Simulation summary

When amorphous As₁₉Te₅₉Se₂₂ (at.%) is calculated with r2SCAN with HSE06's shift (remark: a learned potential made the glass), the refractive index at 1550 nm is 4.166.